{"compound": "Ca3Ag3AsP2", "space_group": "P-62m", "system": "P-62m order with 44% unlike pairs", "method": "LDA", "remark": "doubtful: it includes the strain energy of another functional's geometry", "E_rel (reference: P6̄2m ordering, 67% unlike pairs) [meV/atom]": 4.638}